First-principles data

Within DFT-r2SCAN, Ga<sub>4</sub>Au<sub>3</sub>AgBa<sub>2</sub> (P-4m2) is found to have an electric field gradient V<sub>zz</sub> at Ba of 2.06 ×10²¹ V/m², an asymmetry parameter of the electric field gradient at Ba of 0.52, a magnitude of C<sub>Q</sub>(Ba) of 11.8 MHz, a highest-frequency Ba NQR line of 6.14 MHz, an electric field gradient V<sub>zz</sub> at Ag of 7.05 ×10²¹ V/m² and an asymmetry parameter of the electric field gradient at Ag of 0.00. SrPd5Si2 (Immm) was studied in DFT-r2SCAN, where its electric field gradient V<sub>zz</sub> at Sr equals -0.93 ×10²¹ V/m², its asymmetry parameter of the electric field gradient at Sr equals 0.35, its magnitude of C<sub>Q</sub>(Sr) equals 6.87 MHz, its highest-frequency Sr NQR line equals 1.13 MHz, its electric field gradient V<sub>zz</sub> at Si equals 2.99 ×10²¹ V/m² and its asymmetry parameter of the electric field gradient at Si equals 0.35. Within DFT-r2SCAN, ZrTiC2 (R-3m) is found to have an electric field gradient V<sub>zz</sub> at Zr of 0.73 ×10²¹ V/m², an asymmetry parameter of the electric field gradient at Zr of 0.00, a magnitude of C<sub>Q</sub>(Zr) of 3.09 MHz, a highest-frequency Zr NQR line of 0.927 MHz, an electric field gradient V<sub>zz</sub> at Ti of -0.37 ×10²¹ V/m² and an asymmetry parameter of the electric field gradient at Ti of 0.00. Within DFT-r2SCAN, V<sub>3</sub>HfB<sub>4</sub> (Pmm2) is found to have an electric field gradient V<sub>zz</sub> at Hf of -1.00 ×10²¹ V/m², an asymmetry parameter of the electric field gradient at Hf of 0.39, a magnitude of C<sub>Q</sub>(Hf) of 81.6 MHz and a highest-frequency Hf NQR line of 17.2 MHz. Pd<sub>2</sub>Ba<sub>3</sub>Sb<sub>3</sub> (Cmcm) was studied in r2SCAN+rVV10, where its electric field gradient V<sub>zz</sub> at Pd equals 10.6 ×10²¹ V/m², its asymmetry parameter of the electric field gradient at Pd equals 0.63, its magnitude of C<sub>Q</sub>(Pd) equals 170 MHz and its highest-frequency Pd NQR line equals 47.8 MHz. Within r2SCAN+rVV10, C<sub>6</sub>H<sub>4</sub>F<sub>2</sub>O (P2<sub>1</sub>2<sub>1</sub>2<sub>1</sub>) is found to have an electric field gradient V<sub>zz</sub> at O of 15.6 ×10²¹ V/m², an asymmetry parameter of the electric field gradient at O of 0.94, a magnitude of C<sub>Q</sub>(O) of 9.63 MHz and a highest-frequency O NQR line of 2.57 MHz. Within DFT-r2SCAN, AlGaRh<sub>4</sub>Fe<sub>2</sub> (P4/mmm) is found to have an electric field gradient V<sub>zz</sub> at Ga of 0.12 ×10²¹ V/m², an asymmetry parameter of the electric field gradient at Ga of 0.00, a magnitude of C<sub>Q</sub>(Ga) of 0.513 MHz, a highest-frequency Ga NQR line of 0.257 MHz and an electric field gradient V<sub>zz</sub> at Al of -0.04 ×10²¹ V/m². Within DFT-r2SCAN, Zn<sub>4</sub>Cu<sub>3</sub>Ca<sub>2</sub> (Fmmm) is found to have an electric field gradient V<sub>zz</sub> at Ca of -0.25 ×10²¹ V/m², an asymmetry parameter of the electric field gradient at Ca of 0.35, a magnitude of C<sub>Q</sub>(Ca) of 0.248 MHz, a highest-frequency Ca NQR line of 0.053 MHz, an electric field gradient V<sub>zz</sub> at Zn of -2.79 ×10²¹ V/m² and an asymmetry parameter of the electric field gradient at Zn of 0.91. Y<sub>4</sub>Ge<sub>5</sub>Si<sub>2</sub> (P2/m) was studied in DFT-r2SCAN, where its electric field gradient V<sub>zz</sub> at Si equals -2.18 ×10²¹ V/m² and its asymmetry parameter of the electric field gradient at Si equals 0.69. Within r2SCAN+rVV10, NpMnTl<sub>2</sub>Te<sub>4</sub> (P2/m) is found to have an electric field gradient V<sub>zz</sub> at Mn of 0.97 ×10²¹ V/m², an asymmetry parameter of the electric field gradient at Mn of 0.56, a magnitude of C<sub>Q</sub>(Mn) of 7.74 MHz and a highest-frequency Mn NQR line of 2.20 MHz. Rb2CdSiS4 (Fddd) was studied in r2SCAN+rVV10, where its electric field gradient V<sub>zz</sub> at Si equals -0.199 ×10²¹ V/m², its asymmetry parameter of the electric field gradient at Si equals 0.54, its electric field gradient V<sub>zz</sub> at S equals -8.94 ×10²¹ V/m², its asymmetry parameter of the electric field gradient at S equals 0.99, its magnitude of C<sub>Q</sub>(S) equals 15.0 MHz and its highest-frequency S NQR line equals 8.65 MHz. Within r2SCAN+U, Eu<sub>2</sub>CuS<sub>2</sub>O<sub>14</sub>Te<sub>2</sub> (P-1) is found to have an electric field gradient V<sub>zz</sub> at Cu of -18.2 ×10²¹ V/m², an asymmetry parameter of the electric field gradient at Cu of 0.25, a magnitude of C<sub>Q</sub>(Cu) of 96.9 MHz, a highest-frequency Cu NQR line of 48.9 MHz, an electric field gradient V<sub>zz</sub> at Te of -48.0 ×10²¹ V/m² and an asymmetry parameter of the electric field gradient at Te of 0.19. Within DFT-r2SCAN, Y4ScCu5 (P4/mmm) is found to have an electric field gradient V<sub>zz</sub> at Sc of 1.92 ×10²¹ V/m², an asymmetry parameter of the electric field gradient at Sc of 0.00, a magnitude of C<sub>Q</sub>(Sc) of 10.2 MHz and a highest-frequency Sc NQR line of 2.19 MHz. AgBS<sub>2</sub> (P2<sub>1</sub>) was studied in DFT-r2SCAN, where its electric field gradient V<sub>zz</sub> at Ag equals -6.40 ×10²¹ V/m², its asymmetry parameter of the electric field gradient at Ag equals 0.19, its electric field gradient V<sub>zz</sub> at B equals 2.35 ×10²¹ V/m², its asymmetry parameter of the electric field gradient at B equals 0.33, its magnitude of C<sub>Q</sub>(B) equals 2.31 MHz and its highest-frequency B NQR line equals 1.17 MHz. Sc5HfAs6 (C2/m) was studied in DFT-r2SCAN, where its electric field gradient V<sub>zz</sub> at Hf equals 0.22 ×10²¹ V/m², its asymmetry parameter of the electric field gradient at Hf equals 0.05, its magnitude of C<sub>Q</sub>(Hf) equals 18.2 MHz and its highest-frequency Hf NQR line equals 3.90 MHz. Within DFT-r2SCAN, Sr5Zn2In (I4/mcm) is found to have an electric field gradient V<sub>zz</sub> at In of 3.13 ×10²¹ V/m², an asymmetry parameter of the electric field gradient at In of 0.00, a magnitude of C<sub>Q</sub>(In) of 58.4 MHz and a highest-frequency In NQR line of 9.73 MHz. Fe2Pd6Ag (C2/m) was studied in DFT-r2SCAN, where its electric field gradient V<sub>zz</sub> at Fe equals -3.57 ×10²¹ V/m², its asymmetry parameter of the electric field gradient at Fe equals 0.11, its electric field gradient V<sub>zz</sub> at Ag equals -0.77 ×10²¹ V/m² and its asymmetry parameter of the electric field gradient at Ag equals 0.37. NbHf<sub>2</sub>Mg<sub>3</sub>N<sub>6</sub> (C2/m) was studied in DFT-r2SCAN, where its electric field gradient V<sub>zz</sub> at Hf equals 2.19 ×10²¹ V/m², its asymmetry parameter of the electric field gradient at Hf equals 0.61, its magnitude of C<sub>Q</sub>(Hf) equals 179 MHz, its highest-frequency Hf NQR line equals 36.8 MHz, its electric field gradient V<sub>zz</sub> at Nb equals 2.91 ×10²¹ V/m² and its asymmetry parameter of the electric field gradient at Nb equals 0.27. Within r2SCAN+rVV10, CH2N5Rb (Pnma) is found to have an electric field gradient V<sub>zz</sub> at Rb of 1.88 ×10²¹ V/m², an asymmetry parameter of the electric field gradient at Rb of 0.64, a magnitude of C<sub>Q</sub>(Rb) of 6.07 MHz, a highest-frequency Rb NQR line of 3.23 MHz, an electric field gradient V<sub>zz</sub> at C of 1.61 ×10²¹ V/m² and an asymmetry parameter of the electric field gradient at C of 0.08. C18H14N2S4 (P21/c) was studied in r2SCAN+rVV10, where its electric field gradient V<sub>zz</sub> at N equals -8.35 ×10²¹ V/m², its asymmetry parameter of the electric field gradient at N equals 0.04, its magnitude of C<sub>Q</sub>(N) equals 4.13 MHz and its highest-frequency N NQR line equals 3.14 MHz. RhMnTi<sub>2</sub> (P4/mmm) was studied in DFT-r2SCAN, where its electric field gradient V<sub>zz</sub> at Ti equals -0.09 ×10²¹ V/m², its asymmetry parameter of the electric field gradient at Ti equals 0.00, its magnitude of C<sub>Q</sub>(Ti) equals 0.519 MHz, its highest-frequency Ti NQR line equals 0.111 MHz, its electric field gradient V<sub>zz</sub> at Mn equals 2.34 ×10²¹ V/m² and its asymmetry parameter of the electric field gradient at Mn equals 0.00. Within r2SCAN+rVV10, AcTl<sub>2</sub>SbTe<sub>4</sub> (P2/m) is found to have an electric field gradient V<sub>zz</sub> at Ac of 7.75 ×10²¹ V/m², an asymmetry parameter of the electric field gradient at Ac of 0.78, an electric field gradient V<sub>zz</sub> at Sb of -3.38 ×10²¹ V/m², an asymmetry parameter of the electric field gradient at Sb of 0.70, a magnitude of C<sub>Q</sub>(Sb) of 44.4 MHz and a highest-frequency Sb NQR line of 12.3 MHz. Within DFT-r2SCAN, FeCaOS (P6<sub>3</sub>mc) is found to have an electric field gradient V<sub>zz</sub> at O of 1.89 ×10²¹ V/m², an asymmetry parameter of the electric field gradient at O of 0.13, a magnitude of C<sub>Q</sub>(O) of 1.17 MHz, a highest-frequency O NQR line of 0.350 MHz, an electric field gradient V<sub>zz</sub> at S of -1.42 ×10²¹ V/m² and an asymmetry parameter of the electric field gradient at S of 0.22. Within DFT-r2SCAN, Ca2ZnAl (P4/mmm) is found to have an electric field gradient V<sub>zz</sub> at Ca of -1.05 ×10²¹ V/m², an asymmetry parameter of the electric field gradient at Ca of 0.49, a magnitude of C<sub>Q</sub>(Ca) of 1.03 MHz, a highest-frequency Ca NQR line of 0.215 MHz, an electric field gradient V<sub>zz</sub> at Zn of -0.95 ×10²¹ V/m² and an asymmetry parameter of the electric field gradient at Zn of 0.00.